DFT results

Formula	Space group	System	Theory	Average volume per atom [A^3/atom]
Hf4SnS9Se	P3m1	at 2 GPa	HSE06+D3	21.6